Computed values

Crystal & Space group & Case & Functional & Formation energy [eV] \\
\hline
La$_6$O$_{12}$Ta & R$\bar{3}$ & neutral La-site vacancy, 38-atom cell, from the pure elements & GGA-PBEsol & 13.61 \\